{"compound": "Mo/1T-PtS₂ monolayer with one upper-face S monovacancy (one Mo atom, no substrate)", "system": "where the adatom comes to rest after approaching the upper face", "method": "r2SCAN+rVV10", "remark": "this method missed its lab check", "height above the sheet's mid-plane [Å]": 1.33}
{"compound": "gaseous HfH(iPr)3", "system": "name: hydridotriisopropylhafnium", "method": "B2GP-PLYP-D3(BJ)//ωB97X-D3(BJ)", "remark": "not checked against measurements", "vertical ionization energy [eV]": 8.29, "adiabatic ionization energy (the cation is rearranged) [eV]": 7.33}
{"compound": "single Ni atom on freestanding pristine monolayer InSe", "method": "rev-vdW-DF2 on r2SCAN+rVV10 geometries", "remark": "not checked against measurements", "barrier to pass through the sheet from its deepest site [eV]": 1.31}
{"compound": "NCl + H⁺ + 2e⁻ channel in the electron ionization of gas-phase NHCl", "method": "B2GP-PLYP-D3(BJ)//ωB97X-D3(BJ)", "remark": "not checked against measurements", "thermochemical threshold energy at 0 K [eV]": 16.79}
{"compound": "intermetallic Pd₂Al", "space_group": "Pnma, no. 62", "system": "DFT-r2SCAN optimised structure, b0 < a0 < c0", "method": "GGA-PBEsol", "mean Fermi velocity [×10⁵ m/s]": 6.10}
{"compound": "IGZO (InGaZnO₄)", "space_group": "P2/m, no. 10", "system": "complex formed by N replacing O and Al replacing Ga, Ga/Zn row ordering, +2 charge state, spin-1/2, at the oxygen site with 2 Ga and 2 Zn neighbors at 1.99 Å on average, near-Cs symmetry", "method": "r2SCAN on HSE06 geometries", "net spin on all the Al atoms [electrons]": 0.00, "net spin on all the Ga atoms [electrons]": 0.00, "net spin on all the In atoms [electrons]": 0.00, "net spin on all the N atoms [electrons]": 0.50, "net spin on all the O atoms [electrons]": 0.42, "net spin on all the Zn atoms [electrons]": 0.08}
{"compound": "amorphous In-Ga-Zn oxide (In:Ga:Zn = 10:1:1)", "system": "metal with a share of the trapped electrons at interstitial H (charge -1; with two electrons trapped on metals)", "method": "r2SCAN meta-GGA", "remark": "such values missed their lab check, which had only other elements; a learned potential made the glass; most sites may ionize in a larger cell; some sites aren't minima in HSE06; most sites include a lasting rearrangement of the glass; most sites are probably less stable than at charge +1", "size of the quadrupole coupling C_Q of ¹¹⁵In (mean over 23 sites where that is In) [MHz]": 224, "size of the quadrupole coupling C_Q of ¹¹⁵In (lowest of 23 sites where that is In) [MHz]": 106, "size of the quadrupole coupling C_Q of ¹¹⁵In (highest of 23 sites where that is In) [MHz]": 381, "scatter (1σ) of the size of the quadrupole coupling C_Q of ¹¹⁵In (over 23 sites where that is In) [MHz]": 81, "size of the quadrupole coupling C_Q of ¹¹⁵In (mean over the 7 sites where it's bonded to 3 O) [MHz]": 255, "size of the quadrupole coupling C_Q of ¹¹⁵In (mean over the 14 sites where it's bonded to 4 O) [MHz]": 216}
{"compound": "wurtzite GaN with 33.3% Y on the cation sublattice", "system": "(0001)-oriented film at -1% biaxial strain, single Ga₃₂Y₁₆N₄₈ special quasirandom structure", "method": "DFT-LDA", "remark": "the same calculation in r2SCAN+rVV10 missed its lab check", "optical permittivity perpendicular to c": 6.45, "optical permittivity along c": 6.52}